{"compound": "ordered Mg0.5Zn0.5Zr", "space_group": "P4mm", "method": "vdW-DF2", "N(E) within ~0.2 eV of E_F [states/eV per atom]": 0.857, "mean Fermi velocity ⟨v_F⟩ [10⁵ m/s]": 3.245}
{"compound": "Zr2VZn", "space_group": "P4/mmm", "system": "same cell size and shape as Ti2VZn", "method": "rSCAN", "N(E) within ~0.2 eV of E_F [states/eV per atom]": 1.007, "mean Fermi velocity ⟨v_F⟩ [10⁵ m/s]": 3.412}
{"compound": "Au2CuAl", "space_group": "Cmmm", "method": "PBEsol", "remark": "doubtful: it relaxed to a cell whose proportions differ from the given one's by over 8%", "N(E) within ~0.2 eV of E_F [states/eV per atom]": 0.281, "mean Fermi velocity ⟨v_F⟩ [10⁵ m/s]": 11.02, "Voigt–Reuss–Hill shear modulus [GPa]": 31.20, "Young's modulus (Voigt–Reuss–Hill average) [GPa]": 87.81, "free-carrier plasma energy averaged over all directions [eV]": 8.057, "ħω_p,ab [eV]": 8.166}
{"compound": "NbIr3", "space_group": "Pm-3m", "method": "LDA", "N(E) within ~0.2 eV of E_F [states/eV per atom]": 0.397, "mean Fermi velocity ⟨v_F⟩ [10⁵ m/s]": 6.231}